At the r2SCAN+rVV10 with HSE06 band edges level, cubic TaC (100)/orthorhombic FeP₂ (010) (remark: this method failed a lab check: a barrier's change between two metals on one substrate) shows an n-type Schottky barrier of 0.31 eV and a p-type Schottky barrier of 1.30 eV.
According to r2SCAN+rVV10 with HSE06 band edges, rhombohedral PdCoO₂ (01-12)/orthorhombic InGaN₂ (100) [wurtzite (11-20)] (remark: this method failed a lab check: a barrier's change between two metals on one substrate) has an n-type Schottky barrier of -0.11 eV and a p-type Schottky barrier of 1.70 eV.
At the r2SCAN+rVV10 with HSE06 band edges level, Co (0001)/KBr (110) (rock salt structure) shows an n-type Schottky barrier of 2.18 eV.
According to r2SCAN+rVV10 with HSE06 band edges, Sb(0001) on CaTiO3(100) (orthorhombic perovskite structure) has an n-type Schottky barrier of 0.68 eV.